Simulation summary

At the HSE level, orthorhombic zirconium tungsten molybdenum oxide ZrWMo2O8 (Cmc2_1) shows a calculated E_gap of 2.06 eV.

At the r²SCAN level, HfZrO4 (P-4m2) shows a shear modulus of 63 GPa and a Young's modulus (Y) of 171 GPa.

In experiments on NaReO4 (I41/a), the formation enthalpy is -249.4 kcal/mol (298 K). According to r²SCANh, orthorhombic sodium rhenium oxide NaReO4 (Cmcm) has a ΔHf of -1.93 eV atom⁻¹.

At the HSE level, rhombohedral strontium calcium lead oxide SrCaPb2O6 (R3) shows a calculated smallest direct band-gap energy Eg,dir of 3.09 eV, a density of 7.06 g/cm^3 and a formation energy with respect to competing phases of 11 meV atom⁻¹.

According to r²SCAN, tetragonal barium zinc sulfide BaZn3S4 (I-42m) has a ΔHf of -1.18 eV atom⁻¹.

According to anisotropic Eliashberg theory in r²SCAN, cubic VMo intermetallic (Fd-3m) (spin-orbit: if heavy) has an anisotropic Eliashberg Tc (r2SCAN, with any spin-orbit correction) of 0.2 K.

According to r²SCAN, monoclinic Li2Si2O5 (P2_1/c) has a bulk modulus B of 57 GPa.

At the r²SCAN level, the (112) surface plane of tetragonal tantalum nickel boride TaNi2B2 (I4/mmm) shows a work function Φ of 4.86 eV.

At the DD-r²SCANH with spin-orbit coupling level, monoclinic Cs3CuSiSe4 (Cm) shows a calculated E_gap of 3.63 eV.

At the Boltzmann equation in the hybrid HSE06 level, orthorhombic copper platinum oxide CuPtO2 (Pmna) (temperature: 300) (remark: without scattering by spins) shows an average lattice thermal conductivity at 300 K from the Boltzmann transport equation (HSE06) of 66.64 W/m·K, a min. principal κL (300 K, BTE, HSE06) of 56.48 W/m·K and a max/min LTC anisotropy at 300 K (DFT-HSE06 + BTE) of 1.28.

At the linear response in r²SCAN level, AlB2-type TaB2 (P6/mmm) shows an electron-phonon coupling constant λ of 1.12.

According to GGA-PBEsol, cubic Y2RhAg intermetallic (Fm-3m) (wavelength: 633, thickness: 10) has a colour coordinate b* of 1, a chroma in the L*a*b* color space of 6, a solar-weighted absorptance of a planar surface of 42 %, a luminous transmittance in daylight (10 nm film) of 34 %, a photon-energy span of the hyperbolic band of 0.00 eV and a ΔR between polarizations at 633 nm of 0 points.

At the r²SCAN+D4 level, the (0001) surface plane of rhombohedral AlGeSe (R-3m) shows an ionisation energy of 4.53 eV.

At the r²SCAN+U level, orthorhombic rhodium tungsten oxide Rh2WO6 (Pbcn) shows a calculated E_gap of 0.96 eV.

According to revTPSS, tetragonal Mg4RhCu intermetallic (P4/nbm) has an average volume per atom of 17.9 Å^3/atom.

According to r²SCAN, orthorhombic Tl4PbBi3 intermetallic (Pmm2) has a calculated E_gap of 0.00 eV.